DFT results

alpha-KHF2 (I4/mcm), (100) surface, 8.4 Å film by DFT (LDA) -> electron affinity 1.70 eV
CuAuNi2Fe2 (Pm) by PET-OMat-S (machine-learned potential) -> shear modulus (Hill average) 50.57 GPa, Young's modulus (Hill average) 136.8 GPa, Poisson's ratio (Hill average) 0.352
SiC3(11-20) surface (R3m), thickness t = 5.6 Å by PBE+rVV10L (remark: doubtful: it includes the strain energy of another functional's geometry) -> surface energy 1.42 J/m2
YScO3 (Pnma) by DFT-PBE -> calculated band gap 4.55 eV; vs experimental value: YScO3 (phase not stated): band gap = 5.8 eV (film, co-sputtered on Ge)